First-principles data

crystal; symmetry; system; functional; remark; result
La-Au-Cu compound LaAuCu2; R3m; (11-20) surface, 6.4 Å film; DFT-r2SCAN; -; density of states within about 0.2 eV of the Fermi energy 0.444 states/eV per atom
V-Ru-Co-Ga compound VRuCoGa; F-43m; -; MACE-MPA-0 (machine-learned potential); -; bulk modulus B 212 GPa
Nb-Ru-Rh-Al compound NbRu2RhAl2; P4mm; silver atom occupying a ruthenium lattice site (AgRu) (14-fold site), 1 in 8; DFT-HSE06; -; density of states within about 0.4 eV of the Fermi energy 0.368 states/eV per atom
Cs2P2Se6Zn; P-1; arsenic atom occupying a selenium lattice site (AsSe) (site 1 of 6), 1 in 24; MACE-MPA-0+D3(BJ) (machine-learned potential); -; energy of substitution 1.26 eV
Nb-Ni compound Nb2Ni7; C2/m; (001) surface, 5.9 Å film; DFT-PBEsol; -; E_vac − EF 5.13 eV
TlSe-type In0.5Ga0.5Te; I4/mcm; palladium atom occupying an indium lattice site (PdIn), 6.25% Pd; DFT-PBEsol; -; calculated electronic gap between occupied and empty levels 0.000 eV
Ir-Ni-Ga compound Ir2Ni5Ga; Fmmm; (110) surface, 6.3 Å film; DFT-PBEsol; -; net spin moment 0.28 μ_B/atom
GeMg2O6Si; P21/c; -; DFT-r2SCAN; -; average volume per atom 8.6 Å3/atom
VSn2Se6; P-31m; sheet, 1 layer; MS0; -; E_vac − EF 5.84 eV
GeSi5VW2; I4mm; molybdenum atom occupying a vanadium lattice site (Mo_V), 1 in 4; DFT-r2SCAN; -; "unit-cell edge length a 3.206 Å; length of lattice vector c 23.61 Å; ⟨dNN⟩ (dopant site, 10-fold coordination) 2.628 Å; change in average atomic volume 0.453 %"
NiAs-type SeTi; -; sodium atom occupying a titanium lattice site (NaTi), 1 in 18; PET-OMat-S (machine-learned potential); -; energy of substitution 0.39 eV
orthorhombic GeMnNi; Pnma; neutral vacancy on the nickel sublattice (VNi), 24-atom cell, from the pure elements; DFT-r2SCAN; -; E_f 1.10 eV
HfW3C4; C2/m; -; DFT-HSE06; doubtful: it includes the strain energy of another functional's geometry; heat of formation -0.11 eV atom⁻¹
Bi2O7Si2; C2/m; tin atom occupying a silicon lattice site (SnSi), 1 in 6; DFT-r2SCAN; -; "unit-cell edge length a 7.120 Å; b 9.301 Å; length of lattice vector c 4.829 Å; ⟨dNN⟩ (dopant site, 4-fold coordination) 1.935 Å; change in average atomic volume 3.134 %"
CaRhZn; Pnma; -; DFT-r2SCAN; -; average volume per atom 19.0 Å3/atom
titanium chromium carbide TiCrC; R3m; (11-20) surface, 5.9 Å film; DFT-r2SCAN; -; "mean distance to the closest neighbouring atom 1.948 Å; separation of the film's two opposite outermost atomic planes 4.622 Å; minimum nearest-neighbour distance 1.857 Å"
nickel zirconium germanide Ni2ZrGe2; P4/nmm; -; rMS-RPBEl; -; density of states within about 0.4 eV of the Fermi energy 0.522 states/eV per atom
magnesium copper indium telluride MgCuInTe3; Cm; (010) surface, 6.6 Å film; DFT-HSE06; -; calculated smallest valence-to-conduction band gap at the same k-point 1.707 eV
titanium lead oxide Ti6Pb2O; P-3m1; (10-10) surface, 15.4 Å film; DFT-r2SCAN; -; density of states within about 0.2 eV of the Fermi energy 0.990 states/eV per atom
PtSSe3V; Cm; two-dimensional structure, 2 layers; HSE06+D3(BJ); -; largest atomic spin magnetic moment 1.308 μ_B
Hf-Zn compound Hf6Zn7; R-3m; -; DFT-PBEsol; -; "density of states within about 0.4 eV of the Fermi energy 0.835 states/eV per atom; Hill-averaged shear modulus GH 60.11 GPa; VRH-averaged elastic modulus E 154.7 GPa; second-order elastic constant C11 208.4 GPa; second-order elastic constant C12 86.22 GPa; second-order elastic constant C13 74.84 GPa"
Rh2ZnB; Cmcm; (110) surface, 5.6 Å film; DFT-PBEsol; -; density of states within about 0.2 eV of the Fermi energy 0.517 states/eV per atom
stannite CdCu2SiTe4; I-42m; gallium atom occupying a copper lattice site (GaCu), 1 in 8; DFT-PBEsol; doubtful; "net μ_spin per cell 0.456 μ_B; largest atomic spin magnetic moment 0.079 μ_B"
Nb-Au compound NbAu4; R-3m; -; DFT-r2SCAN; -; "unit-cell edge length a 2.916 Å; length of lattice vector c 35.87 Å; ρ 16.61 g/cm^3; mean distance to the closest neighbouring atom 2.896 Å; minimum nearest-neighbour distance 2.883 Å"
chalcopyrite ZnSiAs2; I-42d; Pt substituting for Zn, 1 in 10; DFT-PBEsol; -; energy of substitution 0.97 eV
Ti-Ru-Al compound Ti5Ru4Al; P4/mmm; (110) surface, 8.7 Å film; HISS; doubtful: it includes the strain energy of another functional's geometry; surface energy 2.75 J/m^2
Zr-Au-Ag compound Zr2AuAg; P4mm; -; DFT-PBEsol; without LO-TO splitting; highest optical phonon frequency at Γ 215 cm^-1
Rh-Co-Al compound Rh2CoAl3; P4/mmm; (101) surface, 11.1 Å film; DFT (LDA); -; E_vac − EF 4.01 eV
Ni-Cu-Al compound Ni3CuAl3; R3m; -; EAM (force field); doubtful: it relaxed to a cell whose proportions differ from the given one's by over 8%; lowest zone-center optical phonon frequency (negative if imaginary) 41.69 cm^-1
barium silicide BaSi2; P6/mmm; copper atom occupying a silicon lattice site (CuSi), 1 in 24; r2SCAN+SOC; doubtful: the cells may differ in a second way, such as a distortion that only some of them made, so their differences needn't come from the stated change; energy of substitution -0.99 eV
Ti-Mo-Cu compound Ti6MoCu; I4/mmm; (100) surface, 6.4 Å film; SOGGA; -; density of states within about 0.2 eV of the Fermi energy 1.329 states/eV per atom
InGa3; P4mm; Sn substituting for In, 1 in 8; OFR2; doubtful: it includes the strain energy of another functional's geometry; energy of substitution 0.10 eV